Pb4SSeTe2 (I4/mmm) by HSE06 -> E$_{f}$ -0.48 eV atom⁻¹